First-principles data

At the r2SCAN on HSE06 geometries level, B on Si's site next to Be on Si's site in 4H-SiC (space group P63mc) (4H polytype, charge 0, spin 1/2, on the hexagonal site of Si and the hexagonal site of Si, about C1 symmetry, nucleus: Si with 4 C at 1.87 to 1.90 Å, 1.87 Å from the atom with the most spin) (remark: the cell is far too small for this state; the isotropic part lacks core polarization) shows an isotropic ²⁹Si hyperfine coupling a of 8.39 MHz and an axial ²⁹Si hyperfine coupling b (A∥ = a + 2b) of -0.44 MHz.